Computed values

| Formula | Symmetry | Theory | E$_{f}$ [eV per atom] |
|---|---|---|---|
| Sr2NiIr3Si4 | P-4m2 | DFT-r2SCAN | -0.77 |
| W$_{3}$Lu$_{2}$O$_{12}$ | C2/c, No. 15 | DFT-r2SCAN | -2.83 |
| Cu$_{2}$CaK$_{2}$Se$_{4}$ | C2/m, No. 12 | r2SCAN+rVV10 | -1.05 |
| Ti$_{4}$SiAsN$_{2}$ | P-6m2, No. 187 | DFT-r2SCAN | -1.34 |